amorphous In-Ga-Zn oxide (In:Ga:Zn = 2:3:1), O atom (bonded to 1 In and 2 Ga; 3.38 Å from the defect) at interstitial H (charge +1; as a hydroxyl; nearest metals Ga at 2.4 Å, In at 2.5 Å, Ga at 2.5 Å, Ga at 2.8 Å and Ga at 3.0 Å)
functional: LAK on r2SCAN geometries
remark: such values missed their lab check; a learned potential made the glass; includes a lasting rearrangement of the glass
¹⁷O quadrupolar coupling constant C_Q: 4.35 MHz

amorphous 2:1:3 indium-gallium-zinc oxide, O atom (bonded to 2 In and 2 Zn; to 1 In and 3 Zn without the defect; 2.90 Å from the defect) at interstitial H (charge -1; as H on metal; nearest metals Zn at 1.5 Å, Zn at 1.8 Å, Zn at 1.9 Å, Zn at 2.9 Å and Zn at 3.4 Å)
functional: HSE06 on r2SCAN geometries
remark: such values missed their lab check; a learned potential made the glass; usually not the lowest form at this charge; includes a lasting rearrangement of the glass
¹⁷O quadrupolar coupling constant C_Q: 2.33 MHz